Calculated properties

## Ti2Mn3PdCd2 in Fmmm, no. 69
GGA-PBEsol results
remark: doubtful: the cell and its end members may not have kept one structure
energy relative to the composition-weighted average of TiMn2Cd and TiPd2Cd in their P4/mmm forms: 6.820 meV/atom